r²SCAN+rVV10 gives Cs2Ag2F9 in C2/m a crystallographic density Dx of 4.59 g/cm^3, a decomposition energy (negative if stable) of 71 meV atom⁻¹ and an atomization energy per atom of 2.99 eV per atom.
r²SCAN predicts that FeBe3 in P3m1 has a volume per atom of 8 Å³/atom.